1. zincblende AlAs, Ta incorporated on the Al sublattice (Ta_Al): r2SCAN with HSE06 band edges (remark: such peaks were too low in GaN) emission peak if radiative (hole capture at charge 0) 0.91 eV
2. B1 MgO, Pd incorporated on the Mg sublattice (Pd_Mg): r2SCAN with HSE06 band edges (remark: such peaks were too low in GaN) emission peak if radiative (electron capture at charge +1) 2.63 eV